First-principles data

EAM (force field) predicts that Pt5Fe (Cmmm) has a cell volume per atom of 14.3 A^3/atom.
HSEsol+SOC predicts that ordered SrRu2GeAs0.5P0.5 (Amm2) (biaxial ε∥ = -2%, (100) plane) has a cell volume per atom of 17.5 A^3/atom.
DFT (LDA) gives SnHgCu2S2Te2 (Fmm2) a cell volume per atom of 24.4 A^3/atom.
PET-OMat-S (machine-learned potential) gives K2Mg2SbBi (P4mm) a cell volume per atom of 33.7 A^3/atom.
PET-OMAD-S (machine-learned potential) predicts that AlZnMg6 (Amm2) has a cell volume per atom of 20.2 A^3/atom.
PET-OMat-S (machine-learned potential) gives LaCaNaF6 (P3) (biaxial ε∥ = -3%, (0001) plane) a cell volume per atom of 13.3 A^3/atom.
PET-OMat-S (machine-learned potential) predicts that ZrTiTa2Mo6 (Amm2) (-1% biaxial strain in the (001) plane) has a cell volume per atom of 16.7 A^3/atom.
DFT-PBEsol predicts that SnRaF6 (R-3) has a cell volume per atom of 15.5 A^3/atom.
SG4 gives Al3CuLa2 (P3m1) a cell volume per atom of 22.9 A^3/atom.
DFT-r2SCAN gives Cu3Ag2Ta (P4mm) a cell volume per atom of 14.5 A^3/atom.
PET-OMAD-S (machine-learned potential) gives ordered In0.6Ga0.2Al0.2As (Imm2) a cell volume per atom of 26.0 A^3/atom.
PET-OMAD-S (machine-learned potential) gives Sn2Pb3Se2Te3 (R3m) a cell volume per atom of 30.4 A^3/atom.
DFT-PBEsol predicts that ScGa2Al2N5 (R3m) (-1% biaxial strain in the (0001) plane) has a cell volume per atom of 11.4 A^3/atom.
PET-OMat-S (machine-learned potential) predicts that ZnAgPd2 (P4/mmm) has a cell volume per atom of 15.5 A^3/atom.
DFT-PBEsol predicts that BaSrCa2O2Te2 (P3m1) (+2.4% biaxial strain in the (0001) plane) has a cell volume per atom of 29.1 A^3/atom.
DFT-r2SCAN predicts that ordered Si1.5Ge1.5N4 (R-3m) has a cell volume per atom of 9.1 A^3/atom.